First-principles data

PET-OMAD-S (machine-learned potential) run on Au2GaAl3 (space group Pmmm), at p = 3 GPa finished: mean atomic volume = 18.1 Å3/atom
DFT-PBE run on InScGaAlS6 (space group R3) finished: E_form = -1.02 eV/atom
DFT-r2SCAN run on Zn2Ge2AsP3 (space group C2), at p = 3 GPa finished: mean atomic volume = 19.8 Å3/atom
PBE+D3(BJ) run on In2AlB3N6 (space group P-6) finished: mass per unit volume = 4.066 g cm⁻³, avg. NN distance rNN = 1.599 Å, unit-cell parameter a = 5.099 Å, lattice parameter c = 6.766 Å, mean bond length between the In site and its 3 nearest neighbours = 2.060 Å
DFT-PBEsol run on ReRu (space group R-3m) finished: E_form = 0.06 eV/atom
SevenNet-l3i5 (machine-learned potential) run on Fe2CoNi (space group Fm-3m), at p = 12 GPa finished: mean atomic volume = 10.3 Å3/atom
DFT-PBE run on LiCuSi (space group P-62m) finished: mean atomic volume = 14.1 Å3/atom
PET-MAD-S 1.6 (machine-learned potential) run on CsCl-type RuSi (space group Pm-3m), -2% uniaxial strain along [110] (remark: without LO-TO splitting) finished: ω_max(Γ) = 283 1/cm